CdGa4Sb4S in R3m, temperature: 900, bands: hse06, doping: 19
functional: r²SCAN's bands fitted to HSE06's (with spin-orbit coupling)
Eg used (HSE06+SOC, < 0 for band overlap): 0.50 eV

Hg8In in C2/m, (100) surface plane
functional: r²SCAN+rVV10
work function φ: 4.2 eV

wurtzite BP in P63mc
functional: DFT-r2SCAN
lattice thermal conductivity along the most conductive direction at room temperature (BTE, r2SCAN): 427.02 W m⁻¹ K⁻¹
lattice thermal conductivity enhancement on isotopic purification at room temperature (r2SCAN): 8.6 %

HfAs2 in Pnma
functional: rev-vdW-DF2
crystal density: 9.69 g/cm3
signed distance to the hull of all other phases (positive above): -32 meV atom⁻¹
density of states at the Fermi level: 0.10 per eV per atom

LiNbO3-type ZnSnO3 in R3c, temperature: 300, bands: hse06, carriers: electrons, doping: 19
functional: AMSET (r²SCAN's bands fitted to HSE06's, without spin-orbit coupling)
S (AMSET, ne = 10¹⁹ cm⁻³, T = 300 K): -107 μV/K
peak n-type thermoelectric power factor S²σ at room temperature from AMSET: 3.3 μW/(cm K²)
maximum n-type power factor along the best axis at room temperature (AMSET): 3.3 μW/(cm K²)
AMSET n-type PF_best/PF_worst at room temperature and the optimal doping for the best axis: 1.0
peak dimensionless figure of merit for electron carriers at room temperature with an assumed phonon thermal conductivity κph: 0.09

SmRh in Pm-3m, (210) surface
functional: DFT-r2SCAN
surface formation energy: 1.3 J m⁻²

V2CAs in P63/mmc
functional: Meep, on r²SCAN
wire-grid polarizer extinction ratio at 193 nm: 22.2 dB
wire-grid polarizer transmittance at 193 nm: 31 %

AuPb3 in Pm-3m
functional: DFT-r2SCAN
magnetic moment: 0.0 μB per atom

MgAg3Sn in P21/m
functional: r²SCAN, from the Fermi surface
mean free-carrier plasma frequency ωpl: 5.34 eV

Cu2O3 in R-3c
functional: r²SCAN+U
phonon mean free path at 50% cumulative lattice thermal conductivity at room temperature (BTE, r2SCAN+U): 95.6 nm
four-phonon contribution to the total scattering rate of heat-carrying phonons at room temperature (BTE, r2SCAN+U): 2.6 %

NiAlW2O8 in P1
functional: Boltzmann equation in r²SCAN+U
remark: without scattering by spins
κ_lat anisotropy (most conductive over least conductive direction) at room temperature calculated with r2SCAN+U: 1.41
r2SCAN+U phonon thermal conductivity at room temperature in the direction of poorest heat conduction: 7.22 W m⁻¹ K⁻¹
average lattice thermal conductivity at room temperature from the Boltzmann transport equation with r2SCAN+U: 8.46 W m⁻¹ K⁻¹

FeCo3 in Fm-3m
functional: DFT-r2SCAN
magnetic moment: 2.1 μB per atom

MgAl2GeN4 in Pmn21
functional: DFT-r2SCAN
ε∞ (r2SCAN): 4.41

orthorhombic MgGeN2 in Pna21, temperature: 300, grain: 20, mass of: Mg, mass: 65.4
functional: Boltzmann equation in r²SCAN, with Mg's mass set to 65.4
off-diagonal share of the phonon thermal conductivity at room temperature from r2SCAN Boltzmann transport with one atomic species assigned a different mass: 0.44 %
relative weight of four-phonon processes in the scattering of heat-conducting phonons at room temperature after changing the mass of one atomic species (r2SCAN Boltzmann transport): 2.5 %
mean free path above which phonons carry half of the heat at room temperature (Boltzmann transport equation, r²SCAN, altered mass for one element): 328.0 nm
κph,a (300 K, r2SCAN BTE, modified mass for one atomic species): 54.24 W m⁻¹ K⁻¹
b-axis lattice thermal conductivity at room temperature (BTE, r2SCAN) with the atomic mass of one element changed: 56.10 W m⁻¹ K⁻¹
κph ∥ c (300 K, phonon BTE, DFT-r2SCAN, modified mass for one element): 57.78 W m⁻¹ K⁻¹

Be2SnGeP4 in I-4, (001) surface plane
functional: DFT-r2SCAN
remark: may be polar
surface formation energy: 1.1 J m⁻²

Y3Te2S2 in C2/m
functional: r²SCAN+rVV10
mean atomic volume: 28 Å³/atom

BeZnSi2P4 in I-4, temperature: 600, bands: hse06, carriers: holes, doping: 19
functional: AMSET without the carriers' screening of phonons (r²SCAN's bands fitted to HSE06's, with spin-orbit coupling)
thermoelectric power from AMSET for 10¹⁹ holes/cm³ at 600 K: 456 μV/K
maximum p-type power factor at 600 K from AMSET: 60.3 μW/(cm K²)
(S²σ)_max for hole doping along the highest-PF axis (AMSET, T = 600 K): 60.3 μW/(cm K²)
best-to-worst-axis S²σ ratio at 600 K from AMSET, at the hole concentration that maximises the best-axis S²σ: 1.0
ZT_max (p-type, T = 600 K, κph assumed): 1.60

ScZr2N3 in Immm
functional: DFT-r2SCAN
relative width of the superconducting gap distribution on the Fermi surface in r2SCAN, with any spin-orbit coupling correction: 54 %
London magnetic penetration depth of the defect-free crystal (r2SCAN plus any SOC correction): 35 nm
r2SCAN superconducting coherence length in the clean limit, including any spin-orbit correction: 241 nm
λep⟨(ħω)²⟩ in r²SCAN, including any correction for spin–orbit coupling: 1035 meV²
Allen-Dynes logarithmic average frequency ωln (r2SCAN, any SOC correction included): 36.9 meV

La5GaTe4 in I4/m
functional: derived from Eliashberg theory (on r²SCAN's linear response, with PBEsol's spin-orbit correction)
thermodynamic critical field Hc at 0 K: 0 mT

KNaMg2Si4O10F2 in C2/m
functional: AMSET without the carriers' screening of phonons (r²SCAN's bands fitted to HSE06's, with spin-orbit coupling)
POP share of the total electron scattering rate at 600 K (pure crystal): 98 %
AMSET n-type PF_best/PF_worst at 600 K and the optimal doping for the best axis: 1.5
maximum n-type power factor along the best axis at 600 K (AMSET): 1.2 μW/(cm K²)
electrical conductivity σ calculated with AMSET for 10¹⁹ cm⁻³ electron doping at 600 K: 8 S/cm
AMSET-calculated mobility at 600 K for an electron concentration of 10¹⁹ cm⁻³: 5 cm²/(V s)

TiV2O6 in Cm
functional: r²SCAN+U
rigidity modulus: 79 GPa
Young's modulus E: 202 GPa

NaInSi2O6 clinopyroxene, (22-1) surface plane
functional: r²SCAN+rVV10
surface formation energy: 1.3 J m⁻²

CsTbCdSe3 in Cmcm
functional: DFT-r2SCAN
bulk modulus K: 25 GPa

Rb2AgCrCl6 in Fm-3m
functional: DFT-r2SCAN
ΔEf: -1.7 eV per atom

GeTe2 in I-42d
functional: HSE06+D3
calculated bandgap: 0.3 eV
expt.: GeTe2 (phase not stated): optical gap = 0.81 eV (film, annealed at 120 °C, partly crystallised, Tauc plot)

W2AlB2 in Cmmm, (010) surface plane
functional: DFT-r2SCAN
work function φ: 4.1 eV

CaAuGa in Pnma
functional: DFT-PBEsol
crystal density: 8.20 g/cm3
signed distance to the hull of all other phases (positive above): -33 meV atom⁻¹
density of states at the Fermi level: 0.43 per eV per atom

CuCd2AlTe4 in I-42m
functional: r²SCAN+rVV10
r2SCAN phonon thermal conductivity in the a direction at room temperature from Boltzmann transport theory: 4.58 W m⁻¹ K⁻¹
b-axis κl at room temperature obtained by solving the BTE with the r²SCAN functional: 4.58 W m⁻¹ K⁻¹
c-axis lattice thermal conductivity at room temperature from the Boltzmann transport equation with r2SCAN: 3.62 W m⁻¹ K⁻¹
mean free path above which phonons carry half of the heat at room temperature (Boltzmann transport, r²SCAN): 97.2 nm
isotopically pure average lattice thermal conductivity at room temperature (r2SCAN, BTE): 4.31 W m⁻¹ K⁻¹
four-phonon scattering rate of heat-carrying phonons normalized to their total rate at room temperature (Boltzmann equation, r2SCAN functional): 18.1 %

ZnNiGe2O6 in C2/c
functional: r²SCAN+U
bulk modulus K: 125 GPa

Y4As3 in R-3m, (01-15) surface plane
functional: r²SCAN+rVV10
work function φ: 3.3 eV

TaMnPd6 in P4/mmm
functional: DFT-r2SCAN
lightness in CIE L*a*b* colour space: 82
redness (a*): 2
b* color value (+ yellow, − blue): 0.0
minimum plasma energy over polarizations: 2.48 eV
intermediate-to-maximum principal plasma frequency ratio: 0.96
solar absorptivity of a planar surface: 38 %

SrCoF5 in P21/c
functional: r²SCAN+U
bulk modulus K: 64 GPa